Simulation summary

crystal & symmetry & functional & result \\
\hline
Fr2Li2Hg2Te3Se & C2 & PBEsol & atomic volume 32.0 Å3/atom \\
Mg2RuInGa2 & C2/m & SevenNet-0 (machine-learned potential) & heat of formation -0.24 eV per atom \\